VCoO3F (No. 7) by r2SCAN+U -> mean atomic volume 10.7 Å³ per atom
TaLiO2 (No. 160) by r²SCAN -> rigidity modulus 90 GPa, Young's modulus 230 GPa
cristobalite-type boron phosphate by GGA-PBE -> enthalpy of formation -2.28 eV atom⁻¹
Na2AuBi (Cmcm) by r²SCAN -> incompressibility 26 GPa
IrFe (No. 221) by GGA-PBE -> net magnetic moment μ 0.00 μB per atom
manganese(III) fluoride (MnF3) (No. 15) by HSE -> HSE06 band gap 1.83 eV
AlPt2Sc (No. 63) by GGA-PBE -> theoretical density 11.79 g/cc, decomposition energy (negative if stable) 22 meV per atom, energy of cohesion 5.76 eV atom⁻¹, electronic density of states at the Fermi level N(E_F) 0.51 per eV per atom
Ge4TeSe3 (P3m1) by r2SCAN+D4 -> net magnetic moment μ 0.00 μB per atom
CrY2O5 (No. 62), double counting: fixed, kelvin: 600 by PBEsol+DMFT at 600 K with a fixed double counting, paramagnetic -> largest dynamically screened local magnetic moment along a single axis in the paramagnetic phase (DMFT) 2.0 μB, largest DMFT instantaneous on-site magnetic moment (z component) 2.34 μB
VKSe2 (No. 71) by r2SCAN+rVV10 -> mean atomic volume 29.1 Å³ per atom
CuKTe (No. 194) by r²SCAN -> ion-clamped dielectric constant (r²SCAN) 6.52
Ba2InBSe5 (Pmm2) by r²SCAN -> theoretical density 4.79 g/cc, decomposition energy (negative if stable) 90 meV per atom, energy of cohesion 4.10 eV atom⁻¹
Nb3SnS6 (No. 166) by PET-OMat, harmonic (on a structure that the potential relaxed and DFT didn't) -> frequency of the softest zone-centre optic mode with a machine-learning interatomic potential (negative when imaginary) 10 cm-1, maximum phonon frequency at Γ from a machine-learned interatomic potential (no NAC) 395 cm-1, MLIP-predicted frequency of the softest cell-doubling mode (negative for an unstable mode) 6 cm-1, largest imaginary phonon frequency from a machine-learning potential (given as negative, 0 if none) 0 cm-1, upper limit of the phonon spectrum predicted by an ML potential 396 cm-1, average phonon frequency from a machine-learning interatomic potential 219 cm-1
Mn3Li4O8 (No. 166) by r2SCAN+U -> incompressibility 118 GPa
AgAcSe2 (No. 140) by r2SCAN+rVV10 -> net magnetic moment μ 0.00 μB per atom
Hg2Au2Cs (No. 139) by r2SCAN+rVV10 -> rigidity modulus 12 GPa, Young's modulus 34 GPa
Pb2BF7 (No. 143) by GGA-PBE -> enthalpy of formation -2.57 eV atom⁻¹
defect chalcopyrite cadmium indium telluride by r²SCAN -> net magnetic moment μ 0.00 μB per atom
TaLuKRbO5 (No. 129) by r²SCAN -> enthalpy of formation -2.88 eV atom⁻¹
Y4Gd2O9 (No. 12) by GGA-PBE -> theoretical density 6.33 g/cc, decomposition energy (negative if stable) 40 meV per atom, energy of cohesion 6.98 eV atom⁻¹
ArSi2O4 (F-43m) by r²SCAN -> rigidity modulus 66.2 GPa, Young's modulus 175 GPa
Mn3CrP4 (No. 6) by r²SCAN -> enthalpy of formation -0.55 eV atom⁻¹
AuBF4 (No. 37) by r²SCAN -> mean atomic volume 16.7 Å³ per atom
Fe2SrN3 (No. 9) by r²SCAN -> mean atomic volume 12.8 Å³ per atom
Cr2NiS4 (No. 12) by GGA-PBE -> theoretical density 4.51 g/cc, decomposition energy (negative if stable) 37 meV per atom, energy of cohesion 4.21 eV atom⁻¹, electronic density of states at the Fermi level N(E_F) 0.32 per eV per atom
Ta3LaSr2O11 (No. 71) by r²SCAN -> theoretical density 7.04 g/cc, decomposition energy (negative if stable) 23 meV per atom, energy of cohesion 7.06 eV atom⁻¹
Mo3B4 (No. 71) by r²SCAN -> net magnetic moment μ 0.00 μB per atom
BN (P63/mmc) by r²SCAN -> theoretical density 2.21 g/cc, decomposition energy (negative if stable) -1241 meV per atom, energy of cohesion 6.87 eV atom⁻¹; vs experiment: density = 2.25 g/cm³ (layered, graphite-like), cohesive energy = 6.6 eV per atom (hexagonal)
AgTlTe (No. 62) by an optimally tuned hybrid (PBE-based) -> tuned SR EXX fraction 22.6 %, second central moment of the Wannier function used in the tuning procedure 4.38 Å²
ZnBa2Ge3 (No. 191) by r2SCAN+rVV10 -> enthalpy of formation -0.62 eV atom⁻¹
CrCoLi2O4 (No. 74) by r2SCAN+U -> largest local moment 2.40 μB, magnetic polarization J 0.00 T, magnetic energy difference ΔE = E_other − E_FM (lowest-energy other order) -23 meV per magnetic atom
Tl2KCl6 (No. 227) by r2SCAN+rVV10 -> enthalpy of formation -1.12 eV atom⁻¹